First-principles data

compound; space group; system; functional; remark; principal component of A(¹⁷O) with the smallest absolute value [MHz]; principal component of A(¹⁷O) with the second-largest magnitude [MHz]; ¹⁷O principal hyperfine coupling constant (largest in magnitude) [MHz]; core-polarisation term of the isotropic ¹⁷O HFCC [MHz]
m-hafnium oxide; -; complex formed by substitutional Ca on the Hf site and an interstitial Cu atom (Ca_{Hf}–Cu_{i}), charge +2, spin 1/2, about C1 symmetry, nucleus: O with 2 Hf at 2.07 to 2.10 Å, 1 O at 2.30 Å and 1 Ca at 2.37 Å, with the most spin; hybrid DFT (HSE06); -; 25.4; 27.3; -230; 73.1
monoclinic zirconia; No. 14; substitutional In on the Zr site (InZr), charge 0, spin 1/2, about C1 symmetry, nucleus: O with 2 Zr at 2.04 to 2.11 Å and 1 In at 2.10 Å, 2.72 Å from the atom with the most spin; hybrid DFT (HSE06); a lower, rearranged state exists; -0.81; -0.89; -16.5; 4.28
anatase TiO2; I41/amd; Al on Ti's site next to F on O's site, charge +1, spin 1/2, about C1 symmetry, nucleus: O with 1 Al at 1.94 Å and 2 Ti at 2.07 to 2.28 Å, with the most spin; hybrid DFT (HSE06); a lower, rearranged state exists; 79.2; 80.4; -312; 112
hexagonal lanthanum oxide; No. 164; substitutional Ti on the La site (TiLa), charge +2, spin 1/2, about Cs symmetry, nucleus: O with 5 La at 2.67 to 2.81 Å and 4 O at 2.96 to 2.97 Å, with the most spin; hybrid DFT (HSE06); -; 85.6; 86.3; -292; 109
α-Al2O3; R-3c; La on Al's site next to Zr on Al's site, charge 0, spin 1/2, about C3 symmetry, nucleus: O with 4 Al at 1.85 to 1.99 Å, 3.47 Å from the atom with the most spin, mean of 3 alike; hybrid DFT (HSE06); -; -1.05; -1.11; -2.31; 0.13
monoclinic gallium oxide; -; complex formed by substitutional Fe on the Ga site and substitutional N on the O site (FeGa–NO), charge +1, spin 5/2, on the Ga site with 6 O at a mean 2.00 Å and the O site with 3 Ga at a mean 1.87 Å, about Cs symmetry, nucleus: O with 2 Ga at 1.83 to 1.95 Å and 1 Fe at 1.94 Å, 1.94 Å from the atom with the most spin, mean of 2 alike; hybrid DFT (HSE06); -; -9.58; -13.6; -17.8; 3.81
α-quartz SiO2; P3221; Mg on Si's site next to interstitial Na, charge 0, spin 1/2, about C1 symmetry, nucleus: O with 1 Si at 1.64 Å, 1 Mg at 1.97 Å and 1 Na at 2.46 Å, with the most spin; hybrid DFT (HSE06); -; 25.6; 26.5; -224; 70.0
rutile germanium dioxide; No. 136; substitutional Cu on the Ge site (CuGe), charge 0, spin 3/2, about Cs symmetry, nucleus: O with 2 Ge at 1.84 to 1.86 Å and 1 Cu at 1.90 Å, 1.9 Å from the atom with the most spin; hybrid DFT (HSE06); -; -13.3; -13.4; -44.5; 8.19
rutile tin dioxide; No. 136; complex formed by substitutional Al on the Sn site and substitutional N on the O site (AlSn–NO), charge -1, spin 1/2, about C2v symmetry, nucleus: O with 3 Sn at 2.05 to 2.07 Å, 3.22 Å from the atom with the most spin, mean of 2 alike; hybrid DFT (HSE06); -; 2.23; 2.36; 3.25; -0.39
HfZrO4; Pc; La on Zr's site next to W on Hf's site, polar orthorhombic phase, Hf and Zr in alternate (001) planes, charge 0, spin 1/2, about C1 symmetry, nucleus: O with 1 W at 2.09 Å, 2 Zr at 2.15 to 2.37 Å and 1 Hf at 2.22 Å, 2.09 Å from the atom with the most spin; hybrid DFT (HSE06); -; 3.97; 5.81; -9.62; 2.25
c-indium oxide; -; substitutional Ir on the In site (IrIn), charge +2, spin 1, on the In site with 6 O at a mean 2.18 Å, about Ci symmetry, nucleus: O with 1 Ir at 1.91 Å and 3 In at 2.27 to 2.40 Å, 1.91 Å from the atom with the most spin, mean of 2 alike; hybrid DFT (HSE06); -; 10.4; -15.3; -22.4; 15.0
tetragonal strontium titanate; No. 140; complex formed by substitutional Al on the Ti site and a vacant O site (AlTi–VO), charge +2, spin 1/2, on the O site with 4 Sr and 2 Ti at a mean 2.49 Å, about C1 symmetry, nucleus: O with 1 Al at 1.85 Å, 1 Ti at 1.93 Å and 3 Sr at 2.74 to 2.85 Å, 2.64 Å from the atom with the most spin, mean of 2 alike; hybrid DFT (HSE06); some of the distortion may be the host's own; 1.43; 1.69; -6.01; 2.03
cubic yttrium oxide; No. 206; complex formed by substitutional F on the O site and substitutional N on the O site (FO–NO), charge -1, spin 1/2, about C1 symmetry, nucleus: O with 4 Y at 2.21 to 2.29 Å, 2.25 Å from the atom with the most spin; hybrid DFT (HSE06); this charge is never the stable one; -10.6; -11.0; -21.7; 2.30
ZrSiO4 (zirconium silicate); No. 141; complex formed by substitutional Al on the Si site and substitutional P on the Si site (AlSi–PSi), charge +1, spin 1/2, about Cs symmetry, nucleus: O with 1 Al at 1.81 Å and 2 Zr at 2.23 to 2.34 Å, with the most spin; hybrid DFT (HSE06); -; 77.6; 79.7; -299; 106
ZnO (zinc oxide); -; complex formed by substitutional Ag on the Zn site and a vacant O site (AgZn–VO), charge 0, spin 1/2, about Cs symmetry, nucleus: O with 4 Zn at 1.94 to 1.99 Å, 3.5 Å from the atom with the most spin, mean of 2 alike; hybrid DFT (HSE06); this charge is never the stable one; -9.02; -9.16; -22.6; 3.59
MgO; Fm-3m; Na on Mg's site next to Na on Mg's site, charge 0, spin 1, about D2h symmetry, nucleus: O with 5 Mg at 2.04 to 2.12 Å and 1 Na at 2.19 Å, 3.15 Å from the atom with the most spin, mean of 4 alike; hybrid DFT (HSE06); HSE06, which gave the structure, may spread the hole too far; -0.26; 1.69; -5.47; 2.39